First-principles data

When a Ca2MnTa2O8(001) slab [C2/c] (terminated by half a layer of O over 2 O, O, Ca2MnTa2, O, 2 O, 2 O and 2 O, from the bulk band edges) is calculated with HSE, the ionization potential is 6.50 eV.